* a free-standing (101) film of 6 cation layers cut from tetragonal (P42/nmc) HfO2, indexed on a 3.6 × 3.6 × 5.2 Å cell, bare, doped with 1 Ce for Hf per 45 Å² cell, dopants in the second cation layer: r2SCAN+rVV10 (remark: not checked against measurements; the doped film is only metastable) mean effective coordination number of Ce 7.9, mean bond length of Ce 2.305 Å, mean Bader charge of Ce 2.40 e, mean change in the bond vectors far from the dopants 0.02 Å